DFT results

crystal & system & method & remark & result \\
\hline
gas-phase reaction TiCl3(NEt2) → TiCl3 + NEt2 & - & ωB97M(2)//PBE0-D3(BJ) & not checked against measurements & bond dissociation energy at 298 K (as an enthalpy) 317.0 kJ mol⁻¹ \\
gas-phase reaction Zr(NMe2)3(OtBu) → Zr(NMe2)2(OtBu) + NMe2 & - & CCSD(T)//PBE0-D3(BJ) & not checked against measurements & bond dissociation energy at 298 K (as an enthalpy) 369.8 kJ mol⁻¹ \\
gas-phase reaction SiF3(hfac) → SiF3 + hfac & hfac: hexafluoroacetylacetonato & PBE0-D3(BJ) & not checked against measurements & bond dissociation energy at 298 K (as an enthalpy) 435.3 kJ mol⁻¹; ΔS(298 K, 1 bar) for the reaction 211 J/(mol K) \\
gas-phase reaction TiBr2 → TiBr + Br & - & r²SCAN-D4//PBE0-D3(BJ) & - & bond dissociation energy at 298 K (as an enthalpy) 417.8 kJ mol⁻¹ \\
gas-phase reaction Al(nacnac)3 → Al(nacnac)2 + nacnac & nacnac: N,N'-dimethyl-2,4-pentanediiminato & r²SCAN-D4//PBE0-D3(BJ) & not checked against measurements; the program warned about an electronic state & bond dissociation energy at 298 K (as an enthalpy) 283.2 kJ mol⁻¹ \\
gas-phase reaction Sn(OAc)2 → Sn(OAc) + OAc & - & ωB97M-V//PBE0-D3(BJ) & not checked against measurements & bond dissociation energy at 298 K (as an enthalpy) 414.1 kJ mol⁻¹; ΔG (298 K, 1 bar) 358 kJ mol⁻¹; ΔG (500 K, 1 bar) 318 kJ mol⁻¹; ΔG (700 K, 1 bar) 279 kJ mol⁻¹ \\
gas-phase reaction SnMe3Et → SnMe3 + Et & - & PBE0-D3(BJ) & - & bond dissociation energy at 298 K (as an enthalpy) 262.4 kJ mol⁻¹; ΔS(298 K, 1 bar) for the reaction 180 J/(mol K) \\
gas-phase reaction IrCl(cod) → IrCl + cod & cod: 1,5-cyclooctadiene & ωB97M(2)//PBE0-D3(BJ) & not checked against measurements; spin-orbit coupling is treated only roughly & bond dissociation energy at 298 K (as an enthalpy) 464.6 kJ mol⁻¹ \\
the gas-phase reaction ZrHCl3 → ZrCl3 + H & - & r²SCAN-D4//PBE0-D3(BJ) & not checked against measurements & bond dissociation energy at 298 K (as an enthalpy) 282.4 kJ mol⁻¹ \\
gas-phase reaction GeF4(OH2) → GeF4 + H2O & - & r²SCAN-D4//PBE0-D3(BJ) & not checked against measurements & bond dissociation energy at 298 K (as an enthalpy) 34.6 kJ mol⁻¹ \\
gas-phase reaction TiCl4(NH2Me) → TiCl4 + MeNH2 & - & CCSD(T)//PBE0-D3(BJ) & not checked against measurements & bond dissociation energy at 298 K (as an enthalpy) 82.3 kJ mol⁻¹ \\
gas-phase reaction Ni(CO)3(PF3) → Ni(CO)3 + PF3 & - & PBE0-D3(BJ) & this method missed its lab check & bond dissociation energy at 298 K (as an enthalpy) 110.4 kJ mol⁻¹; ΔS(298 K, 1 bar) for the reaction 165 J/(mol K) \\
the gas-phase reaction ZrCl4 → ZrCl3 + Cl & - & PBE0-D3(BJ) & not checked against measurements & bond dissociation energy at 298 K (as an enthalpy) 473.3 kJ mol⁻¹; ΔS(298 K, 1 bar) for the reaction 144 J/(mol K) \\
gas-phase reaction Rh(iPr-amd)(CO)2 → Rh(iPr-amd)(CO) + CO & iPr-amd: N,N'-diisopropylacetamidinato & r²SCAN-D4//PBE0-D3(BJ) & not checked against measurements & bond dissociation energy at 298 K (as an enthalpy) 245.7 kJ mol⁻¹ \\
the gas-phase reaction In(NEtMe) → In + NEtMe & - & PBE0-D3(BJ) & not checked against measurements; spin-orbit coupling is treated only roughly & bond dissociation energy at 298 K (as an enthalpy) 232.3 kJ mol⁻¹; ΔS(298 K, 1 bar) for the reaction 131 J/(mol K) \\
the gas-phase reaction Ti(SiH3)(OMe)3 → Ti(SiH3)(OMe)2 + OMe & - & PBE0-D3(BJ) & not checked against measurements & bond dissociation energy at 298 K (as an enthalpy) 406.7 kJ mol⁻¹; ΔS(298 K, 1 bar) for the reaction 185 J/(mol K) \\
gas-phase reaction SnCl4(OH2) → SnCl4 + H2O & - & PBE0-D3(BJ) & not checked against measurements & bond dissociation energy at 298 K (as an enthalpy) 25.4 kJ mol⁻¹; ΔS(298 K, 1 bar) for the reaction 117 J/(mol K) \\
gas-phase reaction Ge(iBu)4 → Ge(iBu)3 + iBu & - & r²SCAN-D4//PBE0-D3(BJ) & - & bond dissociation energy at 298 K (as an enthalpy) 293.5 kJ mol⁻¹ \\
gas-phase reaction GeCl3(OH) → GeCl3 + OH & - & ωB97M-V//PBE0-D3(BJ) in PySCF & not checked against measurements & bond dissociation energy at 298 K (as an enthalpy) 414.9 kJ mol⁻¹ \\
the gas-phase reaction La(dmamp)3 → La(dmamp)2 + dmamp & dmamp: 1-dimethylamino-2-methyl-2-propoxo & ωB97M-V//PBE0-D3(BJ) & not checked against measurements; the functionals disagree widely & bond dissociation energy at 298 K (as an enthalpy) 527.1 kJ mol⁻¹; ΔG (298 K, 1 bar) 462 kJ mol⁻¹; ΔG (500 K, 1 bar) 415 kJ mol⁻¹; ΔG (700 K, 1 bar) 368 kJ mol⁻¹ \\
gas-phase reaction ZrCl3I → ZrCl2I + Cl & - & r²SCAN-D4//PBE0-D3(BJ) & not checked against measurements & bond dissociation energy at 298 K (as an enthalpy) 480.2 kJ mol⁻¹ \\
gas-phase reaction ZrF3 → ZrF2 + F & - & ωB97M(2)//PBE0-D3(BJ) & not checked against measurements; a ground state's spin is unsure & bond dissociation energy at 298 K (as an enthalpy) 671.5 kJ mol⁻¹ \\
gas-phase reaction GaMe2(Me-amd) → GaMe(Me-amd) + Me & Me-amd: N,N'-dimethylacetamidinato & ωB97M-V//PBE0-D3(BJ) & not checked against measurements & bond dissociation energy at 298 K (as an enthalpy) 326.6 kJ mol⁻¹; ΔG (298 K, 1 bar) 278 kJ mol⁻¹; ΔG (500 K, 1 bar) 244 kJ mol⁻¹; ΔG (700 K, 1 bar) 210 kJ mol⁻¹ \\
gas-phase reaction Hf(NMe2)3(hmds) → Hf(NMe2)3 + hmds & hmds: bis(trimethylsilyl)amido & r²SCAN-D4//PBE0-D3(BJ) & not checked against measurements & bond dissociation energy at 298 K (as an enthalpy) 453.3 kJ mol⁻¹ \\
the gas-phase reaction SnCl3(SMe) → SnCl3 + SMe & - & PBE0-D3(BJ) & not checked against measurements & bond dissociation energy at 298 K (as an enthalpy) 259.1 kJ mol⁻¹; ΔS(298 K, 1 bar) for the reaction 163 J/(mol K) \\
gas-phase reaction SiCl3(dmp) → SiCl3 + dmp & dmp: 3-dimethylaminopropyl & ωB97M-V//PBE0-D3(BJ) & not checked against measurements & bond dissociation energy at 298 K (as an enthalpy) 394.8 kJ mol⁻¹; ΔG (298 K, 1 bar) 331 kJ mol⁻¹; ΔG (500 K, 1 bar) 286 kJ mol⁻¹; ΔG (700 K, 1 bar) 241 kJ mol⁻¹ \\
gas-phase reaction SiCl3(NH2) → SiCl2(NH2) + Cl & - & r²SCAN-D4//PBE0-D3(BJ) & - & bond dissociation energy at 298 K (as an enthalpy) 449.5 kJ mol⁻¹ \\
the gas-phase reaction AlMe2Cl(OMe2) → AlMe2Cl + Me2O & - & r²SCAN-D4//PBE0-D3(BJ) & this method missed its lab check & bond dissociation energy at 298 K (as an enthalpy) 99.6 kJ mol⁻¹ \\
gas-phase reaction GeI2 → GeI + I & - & r²SCAN-D4//PBE0-D3(BJ) & spin-orbit coupling is treated only roughly & bond dissociation energy at 298 K (as an enthalpy) 259.2 kJ mol⁻¹ \\
gas-phase reaction Zn(NHMe)2 → Zn(NHMe) + NHMe & - & r²SCAN-D4//PBE0-D3(BJ) & not checked against measurements & bond dissociation energy at 298 K (as an enthalpy) 292.5 kJ mol⁻¹ \\
the gas-phase reaction SiMe3(OEt) → SiMe2(OEt) + Me & - & PBE0-D3(BJ) & - & bond dissociation energy at 298 K (as an enthalpy) 376.0 kJ mol⁻¹; ΔS(298 K, 1 bar) for the reaction 170 J/(mol K) \\
gas-phase reaction Zn(iPr)Cl → ZnCl + iPr & - & ωB97M(2)//PBE0-D3(BJ) & the same calculation in ωB97M-V missed its lab check & bond dissociation energy at 298 K (as an enthalpy) 276.5 kJ mol⁻¹ \\